Simulation summary

At the binary-encounter-Bethe (BEB) theory on Hartree-Fock orbitals with an ωB97M-V threshold level, gaseous Ta(tBu)Cl4 (name: (tert-butyl)tetrachlorotantalum) (remark: not checked against measurements; Hartree-Fock's electronic state may differ from DFT's) shows a peak electron-impact TICS of 25.8 Å² and an electron energy at the ionization cross section maximum of 74 eV.

At the binary-encounter-Bethe (BEB) theory on Hartree-Fock orbitals with an ωB97M-V threshold level, gaseous Ag(PF3) (name: (trifluorophosphine)silver) (remark: not checked against measurements; Hartree-Fock's electronic state may differ from DFT's) shows a peak electron-impact TICS of 10.0 Å² and an electron energy at the ionization cross section maximum of 96 eV.

According to binary-encounter-Bethe (BEB) theory on Hartree-Fock orbitals with an ωB97M-V threshold, gaseous SnH2(C2H4) (name: (ethylene)dihydridotin) (remark: not checked against measurements) has a peak electron-impact TICS of 10.7 Å² and an electron energy at the ionization cross section maximum of 58 eV.

According to binary-encounter-Bethe (BEB) theory on Hartree-Fock orbitals with an ωB97M-V threshold, gaseous TiHCl3 (name: trichlorohydridotitanium) (remark: not checked against measurements; Hartree-Fock's electronic state may differ from DFT's) has a peak electron-impact TICS of 12.1 Å² and an electron energy at the ionization cross section maximum of 74 eV.

According to binary-encounter-Bethe (BEB) theory on Hartree-Fock orbitals with an ωB97M-V threshold, gaseous ZrCl3(NHMe) (name: trichloro(methylamido)zirconium) (remark: not checked against measurements; Hartree-Fock's electronic state may differ from DFT's) has a peak electron-impact TICS of 17.5 Å² and an electron energy at the ionization cross section maximum of 74 eV.

According to binary-encounter-Bethe (BEB) theory on Hartree-Fock orbitals with an ωB97M-V threshold, gaseous CuClBr (name: bromochlorocopper) (remark: not checked against measurements; Hartree-Fock's electronic state may differ from DFT's) has a peak electron-impact TICS of 9.88 Å² and an electron energy at the ionization cross section maximum of 68 eV.

According to binary-encounter-Bethe (BEB) theory on Hartree-Fock orbitals with an ωB97M-V threshold, gaseous Mo(PMe3)2 (name: bis(trimethylphosphine)molybdenum) (remark: not checked against measurements; Hartree-Fock's electronic state may differ from DFT's) has a peak electron-impact TICS of 32.4 Å² and an electron energy at the ionization cross section maximum of 64 eV.

According to binary-encounter-Bethe (BEB) theory on Hartree-Fock orbitals with an ωB97M-V threshold, gaseous InH3 (name: indium trihydride) (remark: not checked against measurements) has a peak electron-impact TICS of 5.56 Å² and an electron energy at the ionization cross section maximum of 68 eV.